Formula  System  Functional  Remark  Result
α-Ga2O3 (R-3c) with Hf on 6.25% of the Ga sites (2.6×10²¹ cm⁻³)  periodic array of neutral dopants, at the undoped r2SCAN lattice, no spin-orbit coupling  DFT (r2SCAN)  the same calculation in HSE06 missed its lab check  E_F − E_V 5.429 eV; m*_opt (electrons) 0.584 m0; intraband plasma frequency 2.47 eV
CdTe (F-43m) with I on 6.25% of the Te sites (9.0×10²⁰ cm⁻³)  periodic array of neutral dopants, at the undoped r2SCAN+rVV10 lattice, no spin-orbit coupling  HSE06 on r2SCAN geometries  this method missed its lab check; the sampled k-points may miss some valleys  E_F − E_V 2.719 eV; blue shift of the absorption edge 1.314 eV; m*_opt (electrons) 0.361 m0; intraband plasma frequency 1.86 eV
Zn₂SnO₄ (P₄₁₂₂) with 6.25% of the Zn sites occupied by Al (1.5×10²¹ cm⁻³)  r2SCAN cell dimensions of the dopant-free crystal, periodic neutral dopants on 6-coordinate sites with O ligands, local point group 2, spin-orbit effects excluded  TASK on r2SCAN geometries  the same calculation in HSE06 missed its lab check  E_F − E_V 4.123 eV; blue shift of the absorption edge 1.229 eV; m*_opt (electrons) 0.496 m0; intraband plasma frequency 2.07 eV
Zn₂SnO₄ (P₄₁₂₂) with 25% of the Sn sites occupied by Sb (3.1×10²¹ cm⁻³)  periodic neutral impurities, r2SCAN lattice of the undoped host, spin-orbit coupling neglected  HSE06 on r2SCAN geometries  this method missed its lab check  E_F − E_V 4.624 eV; blue shift of the absorption edge 1.398 eV; m*_opt (electrons) 0.577 m0; intraband plasma frequency 2.72 eV
Zn₂SnO₄ (P₄₁₂₂) with 12.5% of the Zn sites occupied by Sb (3.1×10²¹ cm⁻³)  r2SCAN cell dimensions of the dopant-free crystal, periodic neutral dopants on 4-coordinate sites with O ligands, local point group 2, spin-orbit effects excluded  TASK on r2SCAN geometries  the same calculation in HSE06 missed its lab check; the Fermi level is uncertain  E_F − E_V 4.593 eV; blue shift of the absorption edge 1.699 eV
Mo-doped In₂O₃ (Ia-3, 9.5×10²⁰ cm⁻³, 3.12% of In sites substituted)  r2SCAN cell dimensions of the dopant-free crystal, periodic neutral dopants on 6-coordinate sites with O ligands, local point group -3, spin-orbit effects excluded  DFT (r2SCAN)  the same calculation in HSE06 missed its lab check; another form is close in energy, and other methods may prefer it; dopant states pin the Fermi level, so the carrier count is an estimate  E_F − E_V 2.272 eV; blue shift of the absorption edge 0.621 eV
ZnSe (F-43m) with Br on 1.56% of the Se sites (3.4×10²⁰ cm⁻³)  periodic array of neutral dopants, at the undoped r2SCAN lattice, no spin-orbit coupling  TASK on r2SCAN geometries  the same calculation in HSE06 missed its lab check  E_F − E_V 3.540 eV; blue shift of the absorption edge 0.809 eV; m*_opt (electrons) 0.324 m0; intraband plasma frequency 1.21 eV
I-doped In₂O₃ (Ia-3, 9.5×10²⁰ cm⁻³, 2.08% of O sites substituted)  periodic neutral impurities, r2SCAN lattice of the undoped host, spin-orbit coupling neglected  HSE06 on r2SCAN geometries  this method missed its lab check  E_F − E_V 3.770 eV; blue shift of the absorption edge 1.195 eV; m*_opt (electrons) 0.372 m0; intraband plasma frequency 1.88 eV
F-doped rutile GeO₂ (P42/mnm) with 2.08% of the O sites substituted (1.5×10²¹ cm⁻³)  periodic neutral impurities, r2SCAN lattice of the undoped host, spin-orbit coupling neglected  HSE06 on r2SCAN geometries  this method missed its lab check  E_F − E_V 4.846 eV; blue shift of the absorption edge 1.366 eV; m*_opt (electrons) 0.462 m0; intraband plasma frequency 2.11 eV
GaAlAs₂ in the P-4m2 structure with 6.25% S occupancy of the As sublattice (1.4×10²¹ cm⁻³)  ordered alloy supercell, periodic charge-neutral doping, pristine r2SCAN lattice constants, SOC not included  LAK on r2SCAN geometries  the same calculation in HSE06 missed its lab check; the sampled k-points may miss some valleys  E_F − E_V 2.257 eV; blue shift of the absorption edge 0.323 eV; m*_opt (electrons) 0.408 m0; intraband plasma frequency 2.15 eV
cubic SrTiO3 (Pm-3m) with H on 2.08% of the O sites (1.0×10²¹ cm⁻³)  periodic array of neutral dopants, at the undoped r2SCAN lattice, no spin-orbit coupling  DFT (r2SCAN)  the same calculation in HSE06 missed its lab check  E_F − E_V 2.578 eV; m*_opt (electrons) 0.775 m0; intraband plasma frequency 1.37 eV
c-BN:S (F-43m) with S_N on 3.12% of N sites, 2.7×10²¹ cm⁻³  periodic neutral impurities, r2SCAN lattice of the undoped host, spin-orbit coupling neglected  HSE06 on r2SCAN geometries  this method missed its lab check  E_F − E_V 6.184 eV; m*_opt (electrons) 0.435 m0; intraband plasma frequency 2.90 eV